Q: What does r2SCAN give for one extra Ta atom in 7% F fluorosilicate glass (SiOF) (charge state +3, averaged over the lowest-energy site in each cell) (remark: this method missed its lab check; the glass is a bond-switching model)?
A: The nearest-neighbor distance of Ta is 1.93 angstrom.